amorphous 1:3:6 indium-gallium-zinc oxide, O atom (bonded to 1 In and 3 Zn; 2.71 Å from the defect) at an O vacancy holding one H (charge +1; as H on metal; the missing O was bonded to 1 Ga and 3 Zn; nearest metals Zn at 1.7 Å, Zn at 1.9 Å, Zn at 2.2 Å, Ga at 2.9 Å and Zn at 2.9 Å) by r²SCAN (remark: such values missed their lab check; a learned potential made the glass) -> ¹⁷O quadrupole coupling constant (C_Q) 1.56 MHz, quadrupolar asymmetry parameter η$_Q$ 0.56
amorphous 2:1:3 indium-gallium-zinc oxide, O atom (bonded to 1 In, 1 Ga and 2 Zn; 3.70 Å from the defect) at interstitial H (charge -1; as H on metal; nearest metals Zn at 1.7 Å, In at 2.0 Å, Zn at 3.0 Å, In at 3.0 Å and Zn at 3.5 Å) by LAK on r2SCAN geometries (remark: such values missed their lab check; a learned potential made the glass; usually not the lowest form at this charge) -> ¹⁷O quadrupole coupling constant (C_Q) -2.49 MHz
wurtzite Al$_{0.75}$Sc$_{0.25}$N with Be on 18.8% of the cation sites and compensating vacancies on 6.25% of the N sites, no applied stress, one quasirandom Al$_{27}$Sc$_{12}$Be$_9$N$_{45}$ supercell, lowest-energy route found for polarity inversion of 48 f.u., path unconstrained by r²SCAN (remark: not checked against measurements) -> energy barrier for polarization reversal 35.6 meV per formula unit
gaseous SiMe2(SMe), name: (methanethiolato)dimethylsilicon by ωB97M-V//ωB97X-D3(BJ) (remark: not checked against measurements) -> vertical IP 6.98 eV, adiabatic ionization energy 5.90 eV, EA (vertical) 0.64 eV, adiabatic EA 1.38 eV, vertical electron detachment energy of the anion 2.04 eV
diamond-cubic Ge (space group Fd-3m), vacancy of Ge next to interstitial O, at the measured lattice, charge -1, spin 1/2, about Cs symmetry, nucleus: Ge with 4 Ge at 2.45 to 2.48 Å, 6.5 Å from the atom with the most spin by r2SCAN on HSE06 geometries (remark: probably depends on the cell's size; sensitive to the k-mesh; the isotropic part lacks core polarization) -> a$_{iso}$(⁷³Ge) -13.7 MHz, ⁷³Ge anisotropic hf coupling A$_{aniso}$ (A∥ = A$_{iso}$ + 2A_aniso) -0.62 MHz
polar dissociation of an isolated MnO$_3$ molecule to MnO$_2$⁺ and O⁻ by electron impact by r2SCAN-D4//ωB97X-D3(BJ) (remark: not checked against measurements; the double hybrid and the other functionals disagree; a ground state's spin is unsure) -> minimum energy thermochemically required for the reaction at 0 K 13.09 eV
hydroxylated m-ZrO$_2$(-111), bridging OH coverage 4.5 nm⁻², reaction OH* + BuPO3H2 → O2P(OH)Bu* + H2O (BuPO3H2 = butylphosphonic acid), 10 Pa gas pressure, 1.33 nm² cell by transition-state theory on HSE06-D3(BJ)//r2SCAN+rVV10 (remark: not checked against measurements; an upper limit; with estimated vibrations) -> Arrhenius activation energy for desorption of the gaseous product at 250 °C 1.31 eV, log10 k in s⁻¹ for the product desorption step at 250 °C 3.8
amorphous InGaZnO4 of low density (5.53 g/cm³), Ga atom (bonded to 4 O; 3.27 Å from the defect) at interstitial H (charge +1; as a hydroxyl; nearest metals Ga at 2.4 Å, In at 2.7 Å, Ga at 2.8 Å, Zn at 2.9 Å and Ga at 2.9 Å) by r²SCAN (remark: such values missed their lab check; a learned potential made the glass) -> ⁷¹Ga NMR quadrupolar coupling parameter C_Q -11.2 MHz, quadrupolar asymmetry parameter η$_Q$ 0.77
gaseous BH2(OEt), name: ethoxyborane by ωB97X-D3(BJ) -> net atomic charge of boron in the Hirshfeld scheme 0.19 e, charge from Hirshfeld population analysis on each terminal H bound to the central B -0.06 e, stockholder (Hirshfeld) charge on the EtO ligand -0.06 e
bixbyite diindium trioxide (space group Ia-3), missing In atom (VIn), charge 0, spin 1/2, on the In site with 6 O at a mean 2.19 Å, about C2 symmetry, nucleus: In with 5 O at 2.05 to 2.21 Å, 3.16 Å from the atom with the most spin, mean of 2 alike by r2SCAN on HSE06 geometries (remark: the sign means little, as η is near 1) -> indium-115 quadrupole coupling constant eQV_zz/h -129 MHz
first intermediate in the aqueous oxidation of the Si-P bond of SiH2(OH)-PH2 (a cluster model of phosphorus-doped silicon) by peracetic acid, 3 further explicit waters, etchant at 1 mol/L, multistep oxidation; at this point: with the bond whole after the oxidant has split by ωB97M-V/SMD//B3LYP-D4 -> Si-P Wiberg bond order (bond to the leaving group) 0.80, charge of the central Si in Knizia's intrinsic atomic orbital scheme 1.02 e, IAO atomic charge on the departing P atom 0.93 e
wurtzite GaN doped with 16.7% Lu on the cation sites, zero external stress, random alloy modelled by one Ga$_{40}$Lu$_8$N$_{48}$ SQS by DFT-LDA (remark: not checked against measurements) -> static relative permittivity ε$_r$ normal to c at constant strain 10.27, ε$_{33}$^S (static) 11.88
amorphous 2:1:2 indium-gallium-zinc oxide, O atom (of a hydroxyl; neighbours In at 2.16 Å (which has 6 O), In at 2.31 Å (6 O); H at 0.969 Å; 0.97 Å from the defect) at interstitial H (charge +1; as a hydroxyl; nearest metals In at 2.6 Å, In at 2.7 Å, Zn at 2.7 Å, Zn at 2.8 Å and Zn at 3.0 Å) by r2SCAN with a full core hole (remark: such values missed their lab check; a learned potential made the glass) -> O K-edge absorption onset shift relative to the same atom without the defect 1.64 eV, O K-edge XAS centroid shift vs. the same atom in the defect-free structure 0.72 eV
gas-phase dissociative electron attachment e⁻ + Sb(SiMe3)2 → Sb(SiMe3)⁻ + SiMe3 by r2SCAN-D4//ωB97X-D3(BJ) (remark: not checked against measurements) -> minimum energy thermochemically required for the reaction at 0 K 0.92 eV
scission of CHCHCC* into CCHCC* and H* on the (011) face of PtSi terminated by Si (axes b < a < c) by harmonic transition-state theory on r2SCAN+rVV10//rev-vdW-DF2 (remark: the same calculation in rev-vdW-DF2 missed its lab check on barriers) -> log10 of the forward rate coefficient in s⁻¹ at 200 °C -5.8, log10 of the forward rate coefficient in s⁻¹ at 300 °C -2.6, log10 of the forward rate coefficient in s⁻¹ at 400 °C -0.3, log10(k$_{rev}$/s⁻¹) at 300 °C, per site at unit coverages 3.2
amorphous Si$_3$N$_4$ slab terminated by NH$_2$ (4.3 nm⁻²) and NH (4.3 nm⁻²), surface N atom (bonded to 2 H and Si, and to B of the adsorbate; 0.9 Å below the adsorbate-free surface's top heavy atom) beside intact adsorbed BF3, areal coverage of 0.86 per square nanometer by r2SCAN on r2SCAN+rVV10 geometries (remark: one small patch, and a learned potential made the glass; the surface is metastable, as it has a lower form) -> ground-state q$_{Bader}$(N) -1.65 e, q$_{Bader}$(N) with the core hole (hole charge included) -1.49 e
Ru(0001), with a quarter layer of O in hcp hollows (2×2), surface Ru atom (bonded to H, O and 9 Ru, and to Ge of the adsorbate; 1.0 Å below the adsorbate-free surface's top heavy atom) beside reacted GeH4 (split into GeH3 (on Ru) and H (on Ru)), coverage 0.99 per nm² by PBEsol ΔSCF on r2SCAN+rVV10 geometries (remark: its lab check passed, but had no case like this; other products may be lower) -> Ru 3d5/2 core-level binding energy relative to E$_F$ (calibrated against one experimental peak) 279.98 eV, Ru 3d5/2 core-level shift with respect to the substrate line -0.01 eV
clean C54-TiSi$_2$(001), Hf(NO3)4 adsorbed, slab cell with a surface area of 1.57 nm² by r2SCAN+rVV10 (remark: not checked against measurements; a lower, reacted state exists; a structure isn't fully relaxed; includes a rearrangement of the surface; the slab has a lower form) -> non-dissociative adsorption energy (negative if bound) -3.87 eV
clean Mo(110) surface, trimethylgallium adsorbed on a full inhibitor layer of aniline (bound by aniline → C6H6N* + ½ H2; 2.6 per nm²), slab cell with a surface area of 1.54 nm² by transition-state theory on optB88-vdW//r2SCAN+rVV10 (remark: not checked against measurements; with estimated vibrations) -> Arrhenius parameter E$_a$ of molecular desorption at 250 °C 0.64 eV, common logarithm of k$_{des}$ in s⁻¹ for the molecularly adsorbed species leaving intact at 150 °C 8.4, common logarithm of k$_{des}$ in s⁻¹ for the molecularly adsorbed species leaving intact at 250 °C 9.9, common logarithm of k$_{des}$ in s⁻¹ for the molecularly adsorbed species leaving intact at 350 °C 10.9
dimer-reconstructed Si(100)-(2×1) surface with each dimer atom capped by one Cl, etch step (*Si)2(*SiCl)GeCl + HCl(g) → (*Si)(*SiCl)GeCl2 + *SiH (HCl breaking the Ge-Si back bond; Ge in place of the reacting Si atom), A = 1.18 nm² per surface cell by RPBE//r2SCAN+rVV10 (remark: r2SCAN+rVV10 missed its lab check on barriers; a lower path may exist) -> intrinsic activation energy (relative to the adsorbed reactant) 2.24 eV, transition-state energy vs. reactants at infinite separation 2.29 eV, reverse barrier 1.08 eV, overall activation barrier (maximum energy increase from any state to a subsequent one) 2.29 eV
abstraction reaction SnCl$_2$ + SiH$_3$ → SnCl + SiH$_3$Cl in the gas phase by PW6B95-D3(BJ)//ωB97X-D3(BJ) (remark: the same calculation in ωB97M-V missed its lab check on activation energies) -> 298 K activation enthalpy for the doublet channel measured from the separated-reactant asymptote -42.9 kJ/mol
•Si≡N3 defect near the interface of Si$_3$N$_4$ on polar-face Al$_{0.25}$Ga$_{0.75}$N, 5.1 Å into the amorphous Si3N4 from interface 2, the N face, (000-1), of Al0.25Ga0.75N against Si3N4, total charge 0, reaction: Si• + H2 → Si-H + H by RPBE (remark: one path at one site in one model; not checked against measurements) -> forward activation energy 0.53 eV, reverse barrier 0.05 eV, reaction energy 0.48 eV
[MoO$_3$(C$_3$H$_4$O$_3$)]2− in water, distorted trigonal bipyramidal, singlet, ligand bound by 1 alcohol O and 1 carboxyl O; ligand, in any protonation state: L-lactate by ωB97M-V/SMD//B3LYP-D4 with no outer waters -> intrinsic atomic orbital partial charge on molybdenum 1.82 e, intrinsic atomic orbital charge on the L-lactate ligand -1.33 e, average partial charge on an oxo oxygen atom from intrinsic atomic orbital analysis -0.83 e
the reaction CH3OH* → CH3O* + H* on Ir(111) precovered with 13.6 F per nm², 1.03 nm² cell by harmonic transition-state theory on rev-vdW-DF2 (remark: this method missed its lab check on clean surfaces' barriers) -> log10 of the forward rate coefficient in s⁻¹ at 200 °C -2.6, log10 of the forward rate coefficient in s⁻¹ at 300 °C 0.3, log10 of the forward rate coefficient in s⁻¹ at 400 °C 2.3, log10(k$_{rev}$/s⁻¹) at 300 °C, per site at unit coverages 9.0